HSE06 run on AlN, V_N–Y_Al, charge -2, spin 1/2, about Cs symmetry, nucleus: Al with 3 N at 1.93 to 1.99 Å, 2.84 Å from the atom with the most spin, mean of 2 alike (remark: the isotropic part lacks core polarization) finished: isotropic component of the aluminum-27 hyperfine interaction = 304 MHz, b(²⁷Al) = (A∥ − A_iso)/2 = 16.3 MHz
r²SCAN on HSE06 geometries run on α-Al2O3 (R-3c, #167), O_i–Ge_Al, charge 0, spin 1/2, about C1 symmetry, nucleus: Al with 7 O at 1.87 to 2.12 Å, 2.01 Å from the atom with the most spin (remark: this charge is never the stable one; the isotropic part lacks core polarization) finished: isotropic component of the aluminum-27 hyperfine interaction = -23.8 MHz, b(²⁷Al) = (A∥ − A_iso)/2 = -0.76 MHz
r²SCAN on HSE06 geometries run on HfZrO4 (Pc), Al on Hf's site next to Ta on Hf's site, polar orthorhombic phase, Hf and Zr in alternate (001) planes, charge -1, spin 1/2, about C1 symmetry, nucleus: Al with 6 O at 1.89 to 2.12 Å, part of the defect, 3.75 Å from the atom with the most spin (remark: the isotropic part lacks core polarization) finished: isotropic component of the aluminum-27 hyperfine interaction = 0.43 MHz, b(²⁷Al) = (A∥ − A_iso)/2 = 0.35 MHz